Task: estimate the HSE06 on r²SCAN geometries result for a Zn atom (neighbours O at 1.85, 1.91, 1.96 and 2.16 Å; nearest metal Zn at 2.75 Å; 2.4 Å from the defect) at an O vacancy (charge +2; the missing O was bonded to 1 In, 1 Ga and 1 Zn; nearest metals In at 2.1 Å, Ga at 2.3 Å, Zn at 2.4 Å, In at 3.0 Å and In at 3.4 Å) in amorphous InGaZnO4 (remark: such values missed their lab check; a learned potential made the glass).
Answer: quadrupole coupling C_Q of ⁶⁷Zn 33.3 MHz and field-gradient asymmetry η 0.75